HISS gives the ZnPdF6 (11-20) surface in #148 (12.5 Å film) a calculated E_gap of 3.7 eV.
HISS gives the (100) surface of CaPtH4 in Immm (11.6 Å film) a calculated E_gap of 2.7 eV.
PBEsol+DMFT gives Al4Ni3Co in #12 a maximum PM-phase persistent d-shell moment of 0.288 μ_B and a largest instantaneous d-shell magnetic moment of 1.334 μ_B.
r2SCAN+rVV10 gives ordered Mg0.5Zn0.5Ga3 in #123 an electronic density of states near the Fermi level (within about 0.4 eV) of 0.335 states/eV per atom.